Calculated properties

DD-PBE0 on HSE06 geometries run on InGaZnO4 [P2/m], Ga on Zn's site next to Zn on Ga's site, Ga and Zn ordered in rows, charge +1, spin 1/2, about C1 symmetry, nucleus: In with 6 O at 2.15 to 2.21 Å, 4.68 Å from the atom with the most spin finished: quadrupole coupling eQVzz/h of ¹¹⁵In = 143 MHz, net spin on the atom (in its Voronoi cell) = 0.000 electrons
ωB97M-V//ωB97X-D3(BJ) run on the gas-phase dissociation SnCl2(NEt2) → SnCl(NEt2) + Cl (remark: not checked against measurements) finished: bond dissociation energy at 0 K = 2.27 eV
harmonic transition-state theory on r2SCAN+rVV10//rev-vdW-DF2 run on surface reaction CH₃CCH₂_ads → CH₂CCH₂_ads + H_ads on NiSi(111), Ni/Si termination (remark: the same calculation in rev-vdW-DF2 missed its lab check on barriers) finished: log10 of the forward rate constant in s⁻¹ (200 °C) = -3.3, log10 of the forward rate constant in s⁻¹ (300 °C) = -0.4, log10 of the forward rate constant in s⁻¹ (400 °C) = 1.6, log10 of the backward rate constant in s⁻¹ (300 °C, per site at unit coverages) = 0.6
PBE0-D3(BJ) run on the gas-phase reaction SbCl3(thf) → SbCl3 + THF, thf: tetrahydrofuran (remark: a ligand is only loosely held) finished: Sb-O distance to the leaving ligand in the reactant = 2.714 Å, total Wiberg-Mayer bond order to the leaving ligand = 0.11, Bader charge on the leaving ligand in the reactant = 0.02 e, electronic dissociation energy to unrelaxed fragments = 51 kJ/mol
RPBE//rev-vdW-DF2 run on elementary step NH₃* + O* → NH₂* + OH* on Mo(110) (remark: not checked against measurements) finished: reaction energy (each species adsorbed separately) = 0.46 eV
r2SCAN run on amorphous multicomponent oxide with In, Ga and Zn cations in a mole ratio of 1:3:6, O vacancy (charge +1; the missing O was bonded to 2 Ga and 1 Zn; nearest metals Ga at 1.7 Å, Ga at 1.7 Å, Zn at 2.0 Å, Zn at 3.1 Å and Zn at 3.5 Å) (remark: not checked against measurements; a learned potential made the glass; this form is never the stable one in HSE06) finished: standard deviation of the whole ESR pattern from In, Ga and H hyperfine splittings = 106.4 mT, standard deviation of the whole ESR pattern from In, Ga and H hyperfine splittings (without the nucleus that adds most) = 15.9 mT, participation ratio of the spin (as a share of a cell of about 150 atoms) = 0.033
ωB97X-D3(BJ) run on gaseous HfS2⁻, doublet, anion of: hafnium disulfide finished: Hf-S distance (center to ligand) = 2.263 Å, S-Hf-S angle = 124 degrees
rev-vdW-DF2//r2SCAN+rVV10 run on TaCl₅ adsorbed on hydroxylated hexagonal La₂O₃(0001) with 10.0 OH per nm², molecularly adsorbed at 0.83 per nm² (remark: not checked against measurements; one of several forms of this termination; the surface is metastable, as it has a lower form; a bond of the surface opens) finished: adsorption energy (negative if bound) = -3.66 eV
CCSD(T)//ωB97X-D3(BJ) run on gas-phase dissociative electron attachment e⁻ + AlMe(OtBu) → AlMe + OtBu⁻ (remark: not checked against measurements) finished: thermochemical threshold energy at 0 K = 1.58 eV
HSE06 on r2SCAN+rVV10 geometries run on polar Pca2₁ HfO₂ with cation-site fractions of 12.5% Gd and 12.5% Nb, cell relaxed to zero stress, single Hf₂₄Gd₄Nb₄O₆₄ SQS, all units switched together via the tetragonal structure (remark: 4f levels left out) finished: calculated band gap (at the transition state) = 4.69 eV
r2SCAN run on α-GaN, Hᵢ center, q = -1 finished: distance from H to Ga (the 3 nearest Ga) = 1.83 Å, stretching force constant between H and Ga (the 3 nearest Ga) = 1.2 eV/Å², distance from H to N (the 3 nearest N) = 2.32 Å, stretching force constant between H and N (the 3 nearest N) = 2.8 eV/Å², distance from H to N (the 4th to 6th nearest N) = 2.36 Å, stretching force constant between H and N (the 4th to 6th nearest N) = 3.3 eV/Å²
ωB97M-V/SMD//B3LYP-D4 run on aqueous cleavage of the In-O bond of In(OH)2(H2O)-OSi(OH)3 (a cluster model of a silicate of In) by acid hydrolysis with H3O⁺, 3 additional explicit water molecules, 1 M etchant, hydrolysis (remark: this method missed its lab check; includes the metal's uptake of water; the metal may hold too few waters; forms with a further bridge, which can be much lower, were left out) finished: Gibbs energy of the reactant complex relative to the separated reactants (25 °C) = -58.4 kJ/mol, Gibbs energy of the transition state relative to the separated reactants (In-O breaks, 25 °C) = -16.2 kJ/mol, Gibbs energy of the product complex relative to the separated reactants (25 °C) = -22.2 kJ/mol